Calculated properties

formula; symmetry; system; theory; electron effective mass [electron masses]
dimagnesium silicate; Fd-3m, No. 227; -1.6% uniaxial strain along [110]; mBJ; 0.45
NbTaS5; P1, No. 1; -; DFT (PBEsol); 0.57